Formula, Case, Theory, Remark, "per-molecule reaction energy ΔE_r (from the uncoated surface and gaseous reactant, ΔE_r < 0 favorable) [eV]", Reaction energy per unit area relative to the uncoated surface and gas-phase molecules (negative = favorable) [eV/nm²]
bare Ir(111) surface, "ordered monolayer of the amine C4H11N (R-NH2 → RNH2*, R = butyl), surface density 3.93 molecules per nm², 1 in each cell", rev-vdW-DF2, not checked against measurements; a thicker slab probably binds a little more strongly, -1.42, -5.6